Simulation summary

We ran r2SCAN+rVV10 on orthorhombic CdSe (cadmium(II) selenide) [#63] and found that its net magnetic moment μ is 0.00 μB/atom.
We ran r2SCAN+rVV10 on MgIn2Se4 [Fd-3m] and found that its net magnetic moment μ is 0.00 μB/atom.
We ran r²SCAN on tetragonal Zn₂BeP₂ [#137] and found that its net magnetic moment μ is 0.00 μB/atom.
When trigonal RhTaBa₂Se₆ [#164] is calculated with r2SCAN+rVV10, the net magnetic moment μ is 0.00 μB/atom.